Compound  Symmetry  System  Functional  Remark  log₁₀ cv for 50% Cl trapping at 100 °C (cv in vacancies per host atom)  log₁₀ cv for 50% Cl trapping at 400 °C (cv in vacancies per host atom)  log₁₀ cv for 50% Cl trapping at 800 °C (cv in vacancies per host atom)
orthorhombic IrSi  No. 62  Cl at a vacancy trap on the Si sublattice  r2SCAN  not checked against measurements; the small cell strains the interstitial, raising its energy  -62.4  -34.9  -22.1
hexagonal VN  No. 187  Cl at a vacancy trap on the N sublattice  RPBE on rescaled r2SCAN geometries  not checked against measurements; the lowest interstitial has a host atom off its site, which may take a high barrier to reach; in the undisturbed crystal it would dissolve less, bind to vacancies much more strongly and perhaps move faster; the small cell strains the interstitial, raising its energy  -99.0  -54.7  -34.1
hexagonal NbB₂  No. 191  Cl at a vacancy trap on the Nb sublattice  r2SCAN+rVV10 on rescaled r2SCAN geometries  not checked against measurements; the real crystal is probably full of vacancies, unlike this ideal one; the small cell strains the interstitial, raising its energy  -71.3  -40.1  -25.6
orthorhombic Ni₂Si  No. 62  Cl at a vacancy trap on the Ni sublattice, energetically preferred site on the Ni sublattice  r2SCAN+rVV10 on rescaled r2SCAN geometries  not checked against measurements; the small cell strains the interstitial, raising its energy; includes the vacancy's move to another kind of site  -33.2  -18.8  -12.1